Computed values

Q: What does DFT-r2SCAN give for Al2CaGe2 in P-3m1?
A: The formation energy is -0.48 eV/atom.

Q: What does DFT-r2SCAN give for Y2PtZn in P21/m?
A: The formation energy is -0.88 eV/atom.

Task: estimate the DFT-r2SCAN result for ZnPd5Mn2 in Pbam.
Answer: formation energy -0.50 eV/atom

Q: What does DFT-r2SCAN give for La4IrO7 in C2/m?
A: The formation energy is -3.16 eV/atom.

When MgO (Fm-3m) is measured, the formation enthalpy is -143.84 kcal/mol (fcc, 298 K).
Task: estimate the r2SCANh result for MgO.
Answer: formation energy -2.99 eV/atom

Q: What does DFT-r2SCAN give for Cd9Ag2Ca in I4_1/amd?
A: The formation energy is -0.15 eV/atom.

Task: estimate the DFT-HSE06 result for V3NbO8 in Cm.
Answer: formation energy -2.68 eV/atom

Q: What does DFT-HSE06 give for Sc4SiN3 in P2_1/m (no spin)?
A: The formation energy is -1.69 eV/atom.

Q: What does DFT-r2SCAN give for Nb4O5 in I4/m?
A: The formation energy is -2.11 eV/atom.

Task: estimate the DFT-r2SCAN result for IrCu3 in Pnma.
Answer: formation energy 0.03 eV/atom

When Cu2GeSe3 (Imm2) is measured, the formation enthalpy is -174.5 kJ/mol (298 K, EMF).
Q: What does DFT-r2SCAN give for orthorhombic Cu2GeSe3?
A: The formation energy is -0.29 eV/atom.

Q: What does DFT-r2SCAN give for CuNi3 in I4/mmm?
A: The formation energy is 0.04 eV/atom.

Task: estimate the DFT-r2SCAN result for Ti3Sr4O10 in I4/mmm.
Answer: formation energy -3.43 eV/atom

Task: estimate the DFT-r2SCAN result for hexagonal OsB.
Answer: formation energy -0.26 eV/atom

Task: estimate the DFT-r2SCAN result for AlMoTi2 in P4/mmm.
Answer: formation energy -0.36 eV/atom

Task: estimate the r2SCAN+U result for MoV3O6 in R-3.
Answer: formation energy -2.36 eV/atom

Task: estimate the DFT-r2SCAN result for ZnMgCaAs2 in P2_1/m (no spin).
Answer: formation energy -0.97 eV/atom

Task: estimate the DFT-r2SCAN result for Bi2Ba2O5 in P2_1/c.
Answer: formation energy -2.09 eV/atom

As measured, Al2CaO4 (amorphous) has a formation enthalpy of -545 kcal/mol (298 K, glass).
Task: estimate the DFT-r2SCAN result for Al2CaO4 in C222_1.
Answer: formation energy -3.24 eV/atom

Q: What does DFT-r2SCAN give for TiGeSi in Cmcm?
A: The formation energy is -0.47 eV/atom.

Q: What does DFT-r2SCAN give for ordered Sr0.5Ca0.5O in P4/mmm?
A: The formation energy is -3.05 eV/atom.

Q: What does DFT-r2SCAN give for Fe2Pr2Si2C in C2/m?
A: The formation energy is -0.51 eV/atom.

Task: estimate the DFT-r2SCAN result for LuCoAl in Amm2.
Answer: formation energy -0.39 eV/atom

Q: What does DFT-r2SCAN give for Fe5Ir in P-62m?
A: The formation energy is 0.07 eV/atom.